{"formula": "BiTe", "sg": "P-3m1", "case": "Sr substituting for Bi (site 3 of 3), 1 in 18", "xc": "SCAN+rVV10", "remark": "doubtful: it includes the strain energy of another functional's geometry", "energy of substitution [eV]": -0.87}
{"formula": "intermetallic LaNiAuSn2", "sg": "Cmme, no. 67", "case": "antimony replacing tin (SbSn) (5-fold site), 1 in 12", "xc": "DFT (r2SCAN)", "density of states within about 0.4 eV of the Fermi energy [states/eV per atom]": 0.392}
{"formula": "silver chloride (AgCl)", "sg": "R3m, no. 160", "case": "sulfur replacing chlorine (SCl) (site 2 of 3), 1 in 12", "expt.": "undoped AgCl (Fm-3m): band gap 3.2 eV (indirect)", "xc": "hybrid DFT (HSE06)", "remark": "doubtful: a hybrid seldom loses a moment, so this one has probably kept a false state from its start", "calculated width of the largest electronic gap close to EF [eV]": 2.223, "calculated HOMO-LUMO energy gap ΔEHL [eV]": 0.000, "total spin moment ms of the cell [μ_B]": 0.000, "largest local magnetic moment (spin contribution) [μ_B]": 0.000}
{"formula": "intermetallic TaIr2Ga(100) slab", "sg": "I4/mmm, no. 139", "case": "6.0 Å film", "xc": "DFT (r2SCAN)", "work function [eV]": 4.87}